Simulation summary

Q: What does RPBE//rev-vdW-DF2 give for Rh(CH2CHCH2)3(ads) on N-precovered Rh(111) with an N areal density of 3.8 × 10^14 cm⁻² (A = 1.57 nm²) (remark: the same calculation in rev-vdW-DF2 missed its lab check on clean surfaces)?
A: The chemisorption or physisorption energy (negative if bound) is 0.09 eV.